crystal  space group  functional  incompressibility [GPa]
Y₄CoCu₃  Pmm2  r2SCAN meta-GGA  69